Calculated properties

* bare Mo(110), reaction [C4H7O]* + Mo(CO)6 → [C4H7O]Mo(CO)5* + CO at a full inhibitor layer of butanal (bound by butanal → C4H7O* + ½ H2; 5.9 per nm²), less one molecule per cell,, 1.54 nm² cell: r2SCAN+rVV10 (remark: not checked against measurements; the separated products may be too high) reaction energy (from the separated reactants to the separated products) 2.24 eV